Computed values

ScInMnMoO$_{6}$ (R3, No. 146) / rSCAN (remark: doubtful: it includes the strain energy of another functional's geometry) / energy of mixing from Sc2MnMoO6 and In2MnMoO6 in the R3 structure -15.47 meV/atom